r2SCAN+rVV10 predicts that the reaction Si-O + H2S → Si-SH + H-O of one molecule with one Si-O bond in a-SiO2 with OH:Si = 1:6 (Si36O75H6 cell) (at the transition state, at one 1.61 Å Si–O bond picked for a low product, with the attacked Si bonded to 4 O, and the leaving O to 2 Si at 141° to the bond) (remark: the glass is a bond-switching model) has an attacked-Si Bader charge of 3.16 e, an AIM charge on the departing oxygen atom of -1.52 e, a Bader charge of the sulfur from the molecule of -0.41 e and a partial charge (Bader) on the transferred H of 0.42 e.